DFT results

crystal	space group	case	method	remark	result
bare Ir(111)	-	surface Ir atom (bonded to H and 9 Ir, and to As of the adsorbate; 0.1 Å above the adsorbate-free surface's top heavy atom; one of 2 alike) beside reacted AsH3 (split into As (on Ir) and 3 × H (on Ir)), coverage 0.98 per nm²	r²SCAN ΔSCF on r²SCAN+rVV10 geometries	its lab check passed, but had no case like this; other products may be lower	Ir 4f7/2 BE (vs. E_F, one-point calibration to experiment) 60.51 eV; Ir 4f7/2 binding energy shift relative to the substrate peak -0.30 eV; Ir 4f7/2 core-level shift excluding final-state screening, relative to the same line of the substrate -0.40 eV; Ir 4f7/2 core-level shift from the substrate line (final-state part only) 0.10 eV
gas-phase abstraction pathway from SiH(CH3)3 + H to Si(CH3)3 + H2	-	-	ωB97M-V//ωB97X-D3(BJ)	-	Eckart-barrier tunneling enhancement factor at the highest saddle point at 100 °C 1.8; Eckart-barrier tunneling enhancement factor at the highest saddle point at 200 °C 1.4; Eckart-barrier tunneling enhancement factor at the highest saddle point at 300 °C 1.3; Eckart-barrier tunneling enhancement factor at the highest saddle point at 400 °C 1.2
wurtzite Al0.83Sc0.17N with Ga on 16.7% of the cation sites	-	stress-free, one quasi-random Al32Sc8Ga8N48 cell	r²SCAN+rVV10	-	volume per cation site 22.22 Å3; c/a ratio 1.583; mean dimensionless internal parameter, u 0.3849
clean W(110)	-	surface W atom (bonded to 10 W, and to C of the adsorbate; level with the adsorbate-free surface's top heavy atom; one of 2 alike) beside intact adsorbed PhSH, areal coverage of 0.88 per square nanometer	RPBE ΔSCF on r²SCAN+rVV10 geometries	its lab check passed, but had no case like this; at best metastable, as a reacted form is lower	W 4f7/2 BE (vs. E_F, one-point calibration to experiment) 31.20 eV; W 4f7/2 binding energy shift relative to the substrate peak -0.19 eV
gaseous ZnEtF⁻	-	doublet, anion of: ethylfluorozinc	ωB97X-D3(BJ)	the ion is at best metastable	ZPE 1.756 eV
L12 CuAu3	-	-	PBEsol	not checked against measurements	ρ₀λ product (constant mean free path approximation) 10.9 ×10⁻¹⁶ Ω m²
GeO2 on Ge(111)	-	Ge atom (bonded to 4 Ge at 2.39 to 2.43 Å; 2.0 Å into the Ge from the interface) in a stack	HSE06 ΔSCF	atoms' shifts narrowly missed their lab check; one small model of the interface	core-level shift (CLS) of Ge 2p from its mean binding energy at interior sites of the germanium layer -0.27 eV
the reaction CH2CH* + O* → CH2C* + OH* on Mo(110)	-	-	RPBE//rev-vdW-DF2	-	activation barrier from reactants adsorbed at infinite separation 1.51 eV
polar orthorhombic (Pca21) HfO2	-	(101) film at 0% biaxial strain, uniform polarization reversal with oxygen crossing the cation planes, through Pbcm	r²SCAN	not checked against measurements	switching barrier E_b 187.1 meV per formula unit; spontaneous polarisation along c, taken as half the switched charge 69.3 μC/cm2
heavily doped SiGe (F-43m) with 1.56% substitution of Si by Sb ([Sb] = 3.7×10²⁰ cm⁻³)	-	non-SOC calculation, ordered alloy host at its undoped r2SCAN lattice constants, periodic neutral impurity array	LAK on r²SCAN geometries	not checked against measurements	theoretical E_C − E_V of the undoped host 1.111 eV
SiCl3 adsorbate on NiSi2(111), Si-terminated	-	-	rev-vdW-DF2	-	minimum Si-Si bond length between adsorbate and surface 2.34 Å; Cl–Si bond distance in the adsorbate 2.07 Å
Al2O3(0001) (α phase, clean surface)	-	ordered monolayer of the phosphonic acid C10H6F17O3P (R-PO(OH)2 → RPO3H* + H*, R = 1H,1H,2H,2H-perfluorodecyl, H* on a surface anion)	optB88-vdW on rev-vdW-DF2 geometries	not checked against measurements; a small difference, which magnifies errors; at one density or more, protons moved, so the layer isn't quite the equation's product; at one density or more, includes a rearrangement of the surface	differential reaction energy per molecule from 2.04 to 2.56 molecules/nm² (negative = favorable) -6.0 eV; differential reaction energy per molecule from 2.56 to 3.41 molecules/nm² (negative = favorable) -2.7 eV
Cl-terminated Ge(111)	-	reaction H2(g) + Cl* → H* + HCl(g) (exchange with a surface group; the two bonds swap partners) at a surface Ge atom, 1.25 nm² supercell	HSE06-D3(BJ)//r²SCAN+rVV10 with a ωB97M-V cluster correction	not checked against measurements	E_a (relative to the adsorbed state) 2.31 eV; E_TS relative to separated reactants 2.27 eV; E_a,rev (from adsorbed products) 1.98 eV
non-crystalline InGaZnO4 formed by cooling at 3 kelvin per picosecond	-	O atom (bonded to 3 In and 1 Ga; 3.13 Å from the defect) at an O vacancy holding two H (charge +2; as one H on metal and a hydroxyl; the missing O was bonded to 2 In and 1 Zn; nearest metals In at 2.1 Å, Zn at 2.1 Å, In at 2.2 Å, Ga at 2.9 Å and Zn at 3.4 Å)	LAK on r²SCAN geometries	such values missed their lab check; a learned potential made the glass	¹⁷O C_Q 2.14 MHz
gas-phase dissociative electron attachment e⁻ + GaF3(NHMe2) → GaF3⁻ + HNMe2	-	-	ωB97M-V//ωB97X-D3(BJ)	not checked against measurements	minimum energy thermochemically required for the reaction at 0 K -0.03 eV
an adlayer of atomic Al on Ni(111)	-	0.85 nm² cell	RPBE//rev-vdW-DF2	not checked against measurements	E_f per adsorbate at 1.2 nm⁻² (average, referenced to bulk Al) -0.31 eV; E_f per adsorbate at 9.4 nm⁻² (average, referenced to bulk Al) -0.68 eV; E_f per adsorbate at 11.8 nm⁻² (average, referenced to bulk Al) -0.65 eV; E_f per adsorbate at 14.2 nm⁻² (average, referenced to bulk Al) -0.63 eV; E_f per adsorbate at 15.3 nm⁻² (average, referenced to bulk Al) -0.60 eV; E_f per adsorbate at 18.9 nm⁻² (average, referenced to bulk Al) -0.23 eV
the product complex of the gas-phase ligand exchange MoOCl3 + AlI3 → MoOCl2I + AlClI2	-	doublet	ωB97M-V//ωB97X-D3(BJ)	not checked against measurements	relative enthalpy at 298 K (vs. separated reactants) -132.3 kJ mol⁻¹
the gas-phase ion-pair formation e⁻ + MeSH → CH3⁺ + SH⁻ + e⁻	-	parent molecule: methanethiol	CCSD(T)//ωB97X-D3(BJ)	not checked against measurements	minimum energy thermochemically required for the reaction at 0 K 10.66 eV
an isolated pair of neutral Xe and Lu atoms	-	lowest electronic state found, relative to the separate atoms	scalar-relativistic ωB97M-V	not checked against measurements	interaction potential at an internuclear distance of 0.4 Å 8304.6 eV; interaction potential at an internuclear distance of 0.45 Å 5712.6 eV; interaction potential at an internuclear distance of 0.5 Å 4059.9 eV; interaction potential at an internuclear distance of 0.6 Å 2206.2 eV; interaction potential at an internuclear distance of 0.7 Å 1259.3 eV; interaction potential at an internuclear distance of 0.8 Å 746.4 eV
Mn + Te system (two neutral atoms in free space)	-	head-on approach along the lowest potential curve found, at the stated c.m. energy	scalar-relativistic MP2	not checked against measurements	minimum interatomic separation R_min in a collision at 1 eV 1.925 Å; minimum interatomic separation R_min in a collision at 3 eV 1.829 Å; minimum interatomic separation R_min in a collision at 10 eV 1.640 Å; minimum interatomic separation R_min in a collision at 100 eV 1.115 Å; minimum interatomic separation R_min in a collision at 300 eV 0.864 Å; minimum interatomic separation R_min in a collision at 1000 eV 0.617 Å
MgO(100) from a bare start, with 0.7 O per nm² substituted, each by 2 Cl	-	reaction O(surface) + 2 HCl(g) → 2 Cl(surface) + H2O(g), 1.41 nm² supercell	rev-vdW-DF2//r²SCAN+rVV10	not checked against measurements	average reaction energy from zero to this coverage -0.67 eV
cubic Y2O3	Ia-3	Si on Y's site next to interstitial O, charge +1, on the Y site with 6 O at 2.25 to 2.33 Å, atom: Si with 4 O at 1.65 to 1.75 Å, part of the defect	r²SCAN ΔSCF	such values missed their lab check; the frozen core may make Si's shifts 10 to 20% too large	Si 2p BE shift referenced to the silicon-on-yttrium defect with charge +1 0.51 eV; Si 2p initial-state CLS vs. Si_Y (q = +1) 0.51 eV; final-state component of the Si 2p CLS (vs. Si_Y with q = +1) 0.00 eV
atomic H adsorbed on Al/Ir-terminated IrAl(110)	-	-	optB88-vdW//rev-vdW-DF2	the same calculation in rev-vdW-DF2 missed its lab check	E_f [reference species: H2(g)] -0.57 eV
zinc- and zirconium-codoped wurtzite GaN, with 4.17% and 4.17% of cation sites occupied, respectively	-	zero stress, single Ga44Zn2Zr2N48 SQS, lowest-energy unconstrained switching path found, 48 f.u. reversed	r²SCAN+rVV10	not checked against measurements	switching barrier E_b 116.3 meV per formula unit
second transition state in the aqueous cleavage of the Si-N bond of Si(OH)3-NHCH3 (a cluster model of SiCN) by acid hydrolysis with H3O⁺	-	3 further explicit waters, etchant at 1 mol/L, associative path; at this point: Si-N breaks and H transfer	B3LYP-D4/C-PCM	-	length of the Si–N bond to the leaving group 2.619 Å; magnitude of the unstable-mode frequency 70 cm-1
RuAl	Pm-3m	molybdenum replacing ruthenium at the fault corresponding to the peak of the [001](110) GSFE curve	r²SCAN	this method probably overstates the magnetism	magnetic moment of the molybdenum atom on the lattice site closest to the fault 0.08 μB; magnetic moment of the molybdenum atom at a site remote from the fault plane 0.01 μB
bare WC(0001), ending in W	-	MoCl5 adsorbed, surface cell area 0.88 nm²	r²SCAN+rVV10	a lower, reacted state exists; the adsorbed molecule has a nearly broken bond	adsorption-induced change in cell dipole moment, positive with the positive end outward -0.18 e Å; work function change upon adsorption 0.35 eV; zero-point energy correction to the adsorption energy 0.03 eV; entropy change on adsorption (harmonic approximation, 250 °C, 1 bar) -208 J/(mol K)
reaction Ru(acac)3* → Ru(acac)2* + acac* on Ru(0001) precovered with 3.8 NH per nm²	-	1.59 nm² cell, acac: acetylacetonate	RPBE//rev-vdW-DF2	the barrier may be too high, as the path starts above the reactants' lowest state; DFT didn't follow the whole path; the clean surface's value is doubtful	change in apparent activation energy relative to the clean surface, both measured from the gas phase 1.45 eV
OH-terminated amorphous SiO2 (4.1 OH nm⁻²)	-	reaction O-H* + AlMe3 → O-AlMe2* + CH4 (AlMe3 = trimethylaluminium) at a full inhibitor layer of bis(dimethylamino)dimethylsilane (bound by SiMe2(NMe2)2 + H* → SiC4H12N* + C2H7N; 2.1 per nm²), less one molecule per cell,, 1.45 nm² supercell, gas pressure 10 Pa	transition-state theory on r²SCAN+rVV10	not checked against measurements; one patch of a glass that a learned potential made; the reference layer relaxed to a lower form; the slab has a lower form; with estimated vibrations	Arrhenius activation energy of the reaction from the adsorbed state at 250 °C 0.77 eV; log10(A / s⁻¹) for the reaction from the adsorbed state at 250 °C 13.1; log10(k/s⁻¹) from the adsorbed state at 250 °C 5.7; log10 k_r (reverse reaction, k_r in s⁻¹) at 250 °C -3.9; k_B T² d ln k_des/dT for the gaseous product at 250 °C 0.08 eV; log10(A_des / s⁻¹) for the gaseous product at 250 °C 12.9
atomic N adsorbed on Si-terminated MnP-type RhSi(011) (axes b < a < c)	-	-	rev-vdW-DF2	-	d_min(N–Si), adsorbate N to surface Si 1.79 Å; d_min(N–Rh), adsorbate N to surface Rh 2.23 Å
the aqueous cleavage of the Si-C bond of Si(OH)3-CH2SiH3 (a cluster model of SiC or SiCO) by F⁻	-	no further explicit waters, etchant at 1 mol/L, associative path	PBE0-D3(BJ)/SMD//B3LYP-D4	this method missed its lab check; B3LYP-D4 and ωB97M-V disagree, so the saddle may be misplaced; with so few waters the separated reactants lie too high, so the etchant seems too reactive	Δ‡G at 25 °C (greatest increase from the reactants or any preceding local minimum) 89.4 kJ mol⁻¹; common logarithm of the transition-state theory (TST) rate per bond per second in 1 molar etchant at 25 °C -2.9
otherwise clean GaAs(001) with the β2(2×4) reconstruction	-	reaction Cl* + H* → HCl(g) (recombinative desorption) at a threefold atom at the trench's edge and the dimer atom that it bears (Ga-Cl and As-H), 2.55 nm² supercell	transition-state theory on rev-vdW-DF2//r²SCAN+rVV10	r2SCAN+rVV10 missed its lab check on barriers; the products lie above the transition state	log10(k/s⁻¹) at 400 °C 5.3; log10(k/s⁻¹) at 550 °C 6.7; log10(k/s⁻¹) at 700 °C 7.7